DFT results

crystal	system	method	remark	q (stable for all E_F in the bixbyite In2O3 gap) [e]
an O vacancy near the interface of amorphous Al2O3 on bixbyite In2O3(001)	4.0 Å into the amorphous Al2O3 from interface 1, at a site bonded to 3 Al	r²SCAN	one site in one model; shallow levels aren't counted; includes a wider rearrangement of the stack; a lower structure may be missing	2